Calculated properties

[ωB97M(2) with measured sublimation enthalpies] the reaction Co(Me-amd)2(g) + 21/10 (CH3)3CNH2(g) → Co(s) + 21/10 CH3C(CH2)NH2(g) + 14/5 CHCNH2(g) + 3/5 N2(g) + 9/2 CH4(g), Me-amd: N,N'-dimethylacetamidinate (remark: the same calculation in ωB97M-V missed its lab check): ΔHr at 298 K = 5.42 eV